Simulation summary

BaPd4B (Pnma), Au substituting for Pd (11-fold site), 1 in 16 by PBEsol -> density of states within about 0.4 eV of the Fermi level 0.306 states/eV per atom
tetragonal Ni₂CoFe (P4/mmm, no. 123), neutral V_Ni, 32-atom simulation cell, with respect to the elemental phases by r2SCAN -> formation energy 2.1 eV
rhombohedral potassium calcium bromide (KCaBr₃) (R3̄, no. 148), (112̄0) slab, 7.6-Å-thick slab by r2SCAN -> electron affinity 2.0 eV
RuNi4 (Immm), (010) surface, 7.1 Å film by BEEF-vdW -> work function 5.2 eV
C15 TiCo2 (Fd-3m), As substituting for Ti, 1 in 8 by PBEsol+SOC -> density of states within about 0.4 eV of the Fermi level 1.460 states/eV per atom, net spin moment of the cell 9.246 μB, largest spin moment on one atom 0.742 μB, largest orbital moment on one atom, in size 0.049 μB
tetragonal RhIrBaB₂ (I4̄m2, no. 119), (100) slab, 3.9-Å-thick slab by PBEsol -> surface energy 1.7 J/m2
tetragonal ZnRh₅Mo₄ (P4/mmm, no. 123), (110) slab, 5.8-Å-thick slab by HSEsol -> density of states within about 0.2 eV of the Fermi level 0.721 states/eV per atom
MoTaSe₄, two-dimensional crystal by r²SCAN+SOC -> density of states within about 0.4 eV of the Fermi level 0.487 states/eV per atom